crystal & system & functional & r(Ga-As), bond formed, in the product geometry [Å] & r(Cl-In), bond formed, in the product geometry [Å] \\
\hline
clean InAs(001) beta2(2x4) & reaction GaCl3(g) → GaCl2* + Cl* (dissociative adsorption; GaCl2 goes to the As atom and Cl to the In atom) at a threefold atom at the trench's edge and the dimer atom that it bears (bare In and bare As), slab model with a 2.96 nm² lateral cell & r²SCAN+rVV10 & 2.50 & 2.39 \\